Calculated properties

Mo-site Li in amorphous MoN, mean over sites by r2SCAN meta-GGA (remark: not checked against measurements; a learned potential made the glass; other atoms move most in some hops; only 2 sites gave a value; sites were chosen for an easy hop of the host's atom) => barrier to hop into a neighbouring Mo vacancy 0.48 eV
H/Si(001)-(2×1) (fully covered apart from the reacting sites), band of the umbrella of GeH3 bonded to Si (one mode per cell) at the reacting site after the step Ge2H6(g) → GeH3* + GeH3* (at the two atoms of one dimer (bare Si and bare Sn)), 2.4 nm² cell by DFT (PBEsol) (remark: the product may have lower forms) => harmonic wavenumber 743 cm-1
Ir(111)-(2×2) with 0.25 ML of O in fcc sites, P atom (bonded to 3 Cl, and to Ir of the surface) of intact adsorbed PCl3, coverage 0.98 per nm² by r²SCAN ΔSCF on r²SCAN+rVV10 geometries (remark: not checked against measurements; at best metastable, as a reacted form is lower) => core-level P 2p3/2 binding-energy shift (relative to P bonded to 3 Cl in gaseous PCl3, after adding the adsorbate-free surface's work function) -1.77 eV, initial-state part of the P 2p3/2 shift (relative to P bonded to 3 Cl in gaseous PCl3, after adding the adsorbate-free surface's work function) 1.34 eV, final-state (screening) part of the P 2p3/2 shift (relative to P bonded to 3 Cl in gaseous PCl3, after adding the adsorbate-free surface's work function) -3.11 eV
reaction Ru(C6H6)(chd)* → Ru(cyclo[CCHCHCHCHCH])(chd)* + H* on Al-terminated RuAl(100) precovered with 16.1 H per nm², 1.61 nm² cell, chd: 1,3-cyclohexadiene by rev-vdW-DF2 (remark: this method missed its lab check on clean surfaces' barriers; the barrier may be too high, as the path starts above the reactants' lowest state; any barrier to entering the layer is left out) => energy of the transition state relative to the gas-phase reactant -0.23 eV